First-principles data

formula, space group, functional, unit-cell parameter a [Å], cell length b [Å], lattice parameter c [Å], crystallographic density D_x [g/cm³], average distance from each atom to its closest neighbor [Å], β angle of the conventional unit cell [deg]
RuNiGeSi, #6, PBE, 5.677, 3.109, 6.196, 7.910, 2.377, 90.11